Calculated properties

According to r2SCAN meta-GGA, the edge-type threading dislocation in SiC (space group P6₃mc) (4H polytype, b = 1/3⟨11-20⟩, line direction [0001], slip plane (1-100), lowest-energy core found, dislocation dipole with core separation 11 Å) (remark: not checked against measurements; depends a little on where the elastic correction puts the line) has a dislocation core energy per unit line length, r0 = b, averaged over two dissimilar cores of 1.015 eV/Å. According to r2SCAN meta-GGA, the perfect 60° dislocation in ZnS (space group F-43m) (Burgers vector 1/2⟨110⟩, line along ⟨110⟩, glide plane (111), lowest core structure found, dipole array with cores 18 Å apart) (remark: not checked against measurements; a split core, whose energy depends on the cell; depends a little on where the elastic correction puts the line) has a dislocation core energy per unit length (core radius rc = b), average of the S and Zn cores of 0.469 eV/Å. According to r2SCAN meta-GGA, the c-type screw dislocation threading along [0001] in AlN (space group P6₃mc) (b = [0001], u = [0001], lowest-energy core of those found, periodic array of dipoles, d_core–core = 19 Å) (remark: not checked against measurements) has a dislocation core energy per unit length (core radius rc = b) of 3.321 eV/Å, a dislocation line energy (core + elastic) of 4.407 eV/Å, a prelogarithmic energy factor of 1.522 eV/Å and a dislocation formation volume per unit length of 0.6 Å³/Å. At the r2SCAN meta-GGA level, the sessile 1/6⟨20-23⟩ partial bounding an I1 basal stacking fault in GaN (space group P6₃mc) (Burgers vector 1/6⟨2-203⟩, line along ⟨11-20⟩, fault plane (0001), core structure: 5/7 ring, with every atom fourfold, dipole array with cores 16 Å apart) (remark: not checked against measurements) shows a dislocation core energy per unit length (core radius rc = b), average of the Ga and N cores of 1.342 eV/Å, an average line energy of the Ga- and N-terminated dislocation cores, sum of core, elastic strain and fault terms of 2.080 eV/Å, a prelogarithmic energy factor of 0.798 eV/Å and a dislocation excess volume per unit length (average of Ga and N cores) of 1.4 Å³/Å. According to DFT (PBEsol), the ⟨100⟩ edge dislocation in V (space group Im-3m) (Burgers vector ⟨100⟩, line along ⟨011⟩, glide plane (011), dipole array with cores 19 Å apart) (remark: not checked against measurements) has a dislocation core energy per unit length (core radius rc = b) of 0.405 eV/Å, a dislocation line energy (core + elastic) of 1.133 eV/Å, a prelogarithmic energy factor of 0.265 eV/Å and a dislocation formation volume per unit length of 0.8 Å³/Å. At the r2SCAN meta-GGA level, the Shockley partial of 90° character in AlP (space group F-43m) (Burgers vector 1/6⟨112⟩, line along ⟨110⟩, glide plane (111), core structure: glide set, with the double-period reconstruction, dipole array with cores 19 Å apart) (remark: not checked against measurements) shows a dislocation core energy per unit length (core radius rc = b), average of the Al and P cores of 0.322 eV/Å, an average line energy of the Al- and P-terminated dislocation cores, sum of core, elastic strain and fault terms of 0.690 eV/Å, a prelogarithmic energy factor of 0.174 eV/Å and a dislocation excess volume per unit length (average of Al and P cores) of 0.1 Å³/Å. At the r2SCAN meta-GGA level, the Frank partial of interstitial type in GaP (space group F-43m) (Burgers vector 1/3⟨111⟩, line along ⟨110⟩, fault plane (111), lowest core structure found, dipole array with cores 19 Å apart) (remark: not checked against measurements; the cell has little or no gap, so it may not be converged; a split core, whose energy depends on the cell) shows a dislocation core energy per unit length (core radius rc = b), average of the Ga and P cores of 0.826 eV/Å and an average line energy of the Ga- and P-terminated dislocation cores, sum of core, elastic strain and fault terms of 1.089 eV/Å. At the r2SCAN meta-GGA level, the positive Frank partial dislocation in Ge (space group Fd-3m) (Burgers vector 1/3⟨111⟩, line along ⟨110⟩, fault plane (111), core structure: 5/7 ring, with every atom fourfold, dipole array with cores 20 Å apart) (remark: not checked against measurements; the cell has little or no gap, so it may not be converged) shows a dislocation core energy per unit length (core radius rc = b) of 0.666 eV/Å and an E_core + Eel + ESF per unit length of dislocation of 0.947 eV/Å. According to DFT (PBEsol), 71° mixed dislocations with b = 1/2⟨111⟩ in W (space group Im-3m) (Burgers vector b = 1/2⟨111⟩, line direction ξ = ⟨111⟩, glide on (110), dipole supercell, d_core–core = 22 Å) (remark: not checked against measurements) has a dislocation core energy per unit length (core radius rc = b) of 0.699 eV/Å, a dislocation line energy (core + elastic) of 2.110 eV/Å, a prelogarithmic energy factor of 0.792 eV/Å and a dislocation formation volume per unit length of 3.0 Å³/Å. At the r2SCAN meta-GGA level, the 90° Shockley partial in InP (space group F-43m) (Burgers vector 1/6⟨112⟩, line along ⟨110⟩, glide plane (111), core structure: glide set, with the double-period reconstruction, dipole array with cores 20 Å apart) (remark: not checked against measurements) shows a dislocation core energy per unit length (core radius rc = b), average of the In and P cores of 0.187 eV/Å, an average line energy of the In- and P-terminated dislocation cores, sum of core, elastic strain and fault terms of 0.484 eV/Å, a prelogarithmic energy factor of 0.140 eV/Å and a dislocation excess volume per unit length (average of In and P cores) of -0.1 Å³/Å.